Simulation summary

HfTi₃Si₂ in Fmm2 / r2SCAN / net magnetic moment 0.00 μB/atom
SrY7Mo8F48 in R-3 / r2SCAN / formation energy -3.45 eV/atom
Be5Te3Se2 in I-4m2 / r2SCAN / volume 20.4 Å³/atom
layered lithium iron(III) oxide / r²SCAN+U / formation energy -1.92 eV/atom; vs measured: LiFeO2 (cubic, Fm-3m): formation enthalpy -769 kJ/mol (298 K)
Fe₅(PO₄)₄ in P1̄ / r2SCAN / formation energy -2.06 eV/atom
CuIn3P2Te2 in P-4m2, neutral Cu vacancy, Cu-rich / r²SCAN+rVV10 / formation energy 0.22 eV
Sc₂HfN(001) surface in Immm / r²SCAN+rVV10 / surface energy 1.52 J/m2
ZnGaPS(112̄0) surface in R3m / HSE06, as a correction to r²SCAN+rVV10 / ionisation energy by HSE06 6.02 eV / electron affinity by HSE06 at the most stable face 3.23 eV
ScZr₂N in P6₃/mmc / r2SCAN / density 5.43 g/cm³ / energy above competing phases 130 meV/atom / states at Fermi level 0.96 per eV per atom
Pd₇Ag₂(21̄1̄2) surface in P3̄1m / RPBE / surface energy 1.09 J/m2
InAl₃₁Si₁₆Te₁₆ in P2 / HSEsol / volume 26.0 Å³/atom
Be₁₆Si₁₅CAs₃₂ in I4̄ / r²SCANh / theoretical band gap 1.66 eV